CHCHCH adsorbed on Al-terminated Ni2Al3(10-11)
functional: RPBE//rev-vdW-DF2
remark: the same calculation in rev-vdW-DF2 missed its lab check
ΔE_f [CH4(g)/H2(g) reference]: 3.26 eV

cubic diamond (carbon), As(C)-C(i) pair, charge +2, C1 but nearly Cs symmetry, local vibrational mode: the 3rd highest of 3 found about its light atoms, mostly of atoms other than the defect's C
functional: HSE06 at r2SCAN's lattice
wave number within the harmonic approximation: 1469 cm-1

amorphous HfO2 sandwiched between Ti3AlC(001) electrodes, Al atom (bonded to 1 O at 1.84 Å and 8 Ti at 2.67 to 3.21 Å; bonded to the added O; 4.1 Å into the electrode from the electrode's outer plane) at interstitial O (4.0 Å into the electrode from the electrode's outer plane) in a stack
functional: PBEsol ΔSCF on r2SCAN geometries
remark: atoms' shifts narrowly missed their lab check; one small model of the interface; the stack's own moments are left out; the frozen core made Al's shifts 12% off in test molecules
XPS binding-energy shift of Al 2p from the same atom's defect-free value: 0.50 eV
initial-state Al 2p binding energy shift relative to the same atom in the defect-free structure: 0.39 eV
screening part of the defect-induced Al 2p core-level shift (same atom, with vs. without the defect): 0.11 eV

clean Al(111) surface, surface Al atom (bonded to 9 Al, and to W of the adsorbate; 0.2 Å above the adsorbate-free surface's top heavy atom) beside the adsorbed product of the step W(CO)5* → W(CO)4* + CO* (earlier: W(CO)6 dissociates at its bond to CO), areal coverage of 0.91 per square nanometer
functional: RPBE ΔSCF on r2SCAN+rVV10 geometries
remark: its lab check passed, but had no case like this; the product may have lower forms
Al 2p3/2 binding energy (referenced to the Fermi level, calibrated to one measured line): 72.78 eV
Al 2p3/2 CLS relative to the substrate component: 0.14 eV

amorphous Ga2O3, O atom (bonded to 3 Ga; 3.19 Å from the defect) at interstitial H (charge -1; as a hydroxyl; nearest metals Ga at 2.4 Å, Ga at 2.4 Å, Ga at 2.9 Å, Ga at 3.3 Å and Ga at 3.4 Å)
functional: r2SCAN
remark: such values missed their lab check; a learned potential made the glass; metals trap two of the electrons; includes a lasting rearrangement of the glass
C_Q(¹⁷O): 4.30 MHz
η_Q: 0.09

surface reaction MoO2Br2(ads) + Al(ads) → MoO2Br(ads) + AlBr(ads) on Mo(110) bearing 14.3 preadsorbed Al per nm², A = 1.12 nm²
functional: r2SCAN+rVV10//rev-vdW-DF2
remark: the same calculation in rev-vdW-DF2 missed its lab check on clean surfaces' barriers
TS energy shift, covered minus clean surface, gas-referenced: 1.64 eV

a free-standing (001) film of 6 cation layers cut from monoclinic (P21/c) Hf0.5Zr0.5O2, Hf and Zr in alternate planes, 2×1 cell, bare, doped with 2 In for Hf and 1 O vacancy per 53 Å² cell, dopants in the outermost cation layer at the face with the lower vacuum level before doping
functional: one-shot HSE06 on r2SCAN+rVV10 orbitals and geometries
remark: the same calculation in r2SCAN+rVV10 missed its lab check
ΔE_seg(In) relative to the middle of the film, < 0 if favorable: -0.897 eV per In

GeF3-OSi(OH)3 + OH⁻ reaction in water (Ge–O bond breaking, Ge silicate cluster model), with 3 extra explicit water molecules and 1 M etchant, via an associative route
functional: ωB97M-V/C-PCM//B3LYP-D4
remark: this method missed its lab check; in ωB97M-V/SMD it lies below a neighboring minimum, so is no barrier from that side
free energy of the second transition state (2 hydrogen transfers) with respect to the isolated reactants at 25 °C: -75.6 kJ mol⁻¹
Gibbs free energy change at 25 °C from the separated reactants to transition state 4 (in which 2 H transfers occur): -102.1 kJ mol⁻¹
G(TS5) − G(separated reactants) for H transfer at 25 °C: -108.7 kJ mol⁻¹

[La(C2HO4)(H2O)7]²⁺(aq) ⇌ [La(C2O4)(H2O)7]⁺(aq) + H⁺(aq), ligand, in any protonation state: oxalate
functional: ωB97M-V/C-PCM//B3LYP-D4 with no outer waters and a literature proton hydration energy
remark: the same calculation in ωB97M-V/SMD missed its lab check
acid dissociation constant (pKa) at 25 °C: -2.4

HfO2/SiO2 on a (110)-oriented silicon substrate, O vacancy (charge +2; 2.9 Å into the amorphous HfO2 from the SiO2/HfO2 interface nearest the channel's upper face; nearest its centre are O at 0.2 Å, Hf at 2.2 Å and Hf at 2.2 Å) in a stack
functional: PBEsol on HSE06 geometries
remark: atoms' shifts narrowly missed their lab check; one small model of the interface; atoms move off their sites; the defect has rebonded away from its first site
O 1s ΔBE due to the defect (initial state, single atom, r = 0.2 Å from the defect centre): 0.90 eV
defect-induced chemical shift of the hafnium 4f binding energy (initial state, one atom, lower-valued of 2 environments at 2.2 Å from the defect centre): 0.34 eV
defect-induced Hf 4f XPS binding energy shift in the initial-state approximation for the one atom of the higher-valued of 2 types located 2.2 Å from the center of the defect: 0.62 eV
defect-induced chemical shift of the hafnium 4f binding energy (initial state, one atom, lower-valued of 2 environments at 2.3 Å from the defect centre): 0.07 eV
defect-induced Hf 4f XPS binding energy shift in the initial-state approximation for the one atom of the higher-valued of 2 types located 2.3 Å from the center of the defect: 0.21 eV
defect-induced chemical shift of the oxygen 1s binding energy (initial state, one atom, lower-valued of 2 environments at 2.6 Å from the defect centre): 0.25 eV

wurtzite zinc monoxide (space group No. 186), Ag(Zn)-N(O) pair, charge +3, spin 1/2, about Cs symmetry, nucleus: Ag with 2 O at 2.00 Å and 1 N at 2.04 Å, part of the defect, 2.04 Å from the atom with the most spin
functional: PBEsol on HSE06 geometries
site spin magnetisation (Voronoi-cell integration): 0.000 electrons

aluminum-doped cubic ZnS (space group F-43m), 1.56% Zn-site substitution, 4.0×10²⁰ cm⁻³, periodic neutral impurities, r2SCAN lattice of the undoped host, spin-orbit coupling neglected
functional: TASK on r2SCAN geometries
remark: not checked against measurements
Fermi level referenced to the CBM in the charged, jellium-compensated undoped cell with as many conduction electrons: 0.641 eV